{"compound": "hexafluoroacetylacetone (enol) adsorbed on bare α-Al2O3(0001)", "system": "coverage 0.73 per nm², reacted: split into C5HO2F6 (on Al) and H (on O), 1 O-H bond opened", "method": "r²SCAN+rVV10", "remark": "not checked against measurements; other products may be lower", "adsorption energy of the reacted state relative to the gas-phase molecule (negative if exothermic) [eV]": -3.04}
{"compound": "low-density a-InGaZnO4 (ρ = 5.24 g/cm³)", "system": "O atom (bonded to 1 In and 2 Ga; 2.79 Å from the defect) at an O vacancy holding two H (charge +2; as one H on metal and a hydroxyl; the missing O was bonded to 2 In and 1 Ga; nearest metals Ga at 1.8 Å, In at 2.3 Å, In at 2.4 Å, Ga at 3.2 Å and In at 3.4 Å)", "method": "LAK on r²SCAN geometries", "remark": "such values missed their lab check; a learned potential made the glass", "C_Q (e²qQ/h) of ¹⁷O [MHz]": 4.70}
{"compound": "polar orthorhombic (Pca21) HfO2 with Al on 12.5% of the cation sites and compensating vacancies on 3.12% of the O sites", "system": "(001) film at -2% biaxial strain, one quasi-random Hf28Al4O62 cell, single domain, axis 1 the long one and 3 along the polarization as counted from fluorite", "method": "r²SCAN+rVV10", "remark": "not checked against measurements; a more distorted form of the stress-free polar phase is lower", "elastic stiffness coefficient c44 (Voigt notation) [GPa]": 88, "elastic stiffness coefficient c55 (Voigt notation) [GPa]": 55, "elastic stiffness coefficient c66 (Voigt notation) [GPa]": 121}
{"compound": "Al-substituted rutile TiO2 (16-f.u. supercell, 2 Al_Ti, 1 oxygen vacancy)", "system": "lowest arrangement found, (101) film strained 50% of the way to the lattice of SnO2, space group P1", "method": "r²SCAN+rVV10", "remark": "not checked against measurements; the rutile cell can't hold a distortion that may lower it; for one orientation of the dopants", "normalized projection of the VBM onto O atoms": 0.97, "Ti weight at the conduction band minimum (CBM)": 0.94, "O weight at the conduction band minimum (CBM)": 0.06}
{"compound": "gas-phase ion-pair formation e⁻ + MoO(Me-amd) → Mo(Me-amd)⁺ + O⁻ + e⁻", "system": "Me-amd: N,N'-dimethylacetamidinato", "method": "B2GP-PLYP-D3(BJ)//ωB97X-D3(BJ)", "remark": "not checked against measurements", "thermodynamic threshold (T = 0 K) [eV]": 11.12}
{"compound": "gaseous MoCl4I", "system": "name: tetrachloroiodomolybdenum", "method": "ωB97M-V//ωB97X-D3(BJ)", "remark": "not checked against measurements; unsure, as CCSD(T) disagrees", "IE_v [eV]": 9.30}
{"compound": "MgO", "space_group": "Fm-3m", "system": "Se on O's site, neutral, 1e20 defects/cm³", "method": "PBEsol (partly with r²SCAN force constants) + T-matrix and Boltzmann transport", "remark": "the same calculation in r2SCAN missed its lab check", "κL at 200 K [W/(m·K)]": 53.0, "κL at 400 K [W/(m·K)]": 28.8, "κL at 600 K [W/(m·K)]": 19.5}
{"compound": "initially bare NiSi(010), in the setting Pnma, whose b is the shortest axis, after adsorbing 3.5 H per nm²", "system": "1.13 nm² cell", "method": "rev-vdW-DF2//r²SCAN+rVV10", "remark": "the starting surface has a lower form", "Φ [eV]": 5.00, "work-function difference, modified minus unmodified surface [eV]": 0.13}
{"compound": "bare Cu(111) slab", "system": "reaction RuO4 → RuO3* + O* at a full inhibitor layer of butylphosphonic acid (bound by BuPO3H2 → PC4H10O3* + ½ H2; 5.4 per nm²), 1.48 nm² supercell", "method": "optB88-vdW//r²SCAN+rVV10", "remark": "not checked against measurements; a higher saddle may lie on the way; from a constrained structure, not a true saddle; the inhibitors move aside, over an unknown barrier", "saddle-point energy relative to the isolated reactants [eV]": 1.97, "change in transition-state energy on inhibition, inhibited minus uninhibited, most favourable site on each surface [eV]": 3.86}
{"compound": "gas-phase DI channel e⁻ + C2HCl3 → 2e⁻ + CHClCCl⁺ + Cl", "system": "parent molecule: trichloroethylene", "method": "PBE0-D3(BJ)//ωB97X-D3(BJ)", "thermodynamic threshold (T = 0 K) [eV]": 12.48}
{"compound": "reaction CdCl(g) → Cd(g) + Cl(g)", "method": "B2GP-PLYP-D3(BJ)//ωB97X-D3(BJ)", "remark": "not checked against measurements", "bond strength (BDE, 0 K) [eV]": 1.84}
{"compound": "amorphous In-Ga-Zn oxide (In:Ga:Zn = 10:1:1)", "system": "O atom (neighbours In at 2.11 Å (which has 5 O), In at 2.25 Å (6 O), In at 2.25 Å (5 O), In at 2.30 Å (5 O)), defect-free, quenched sample 4", "method": "LAK ΔSCF on r²SCAN geometries", "remark": "not checked against measurements; a learned potential made the glass", "O 1s core-level shift (CLS) from the mean O binding energy in the pristine film [eV]": 0.32}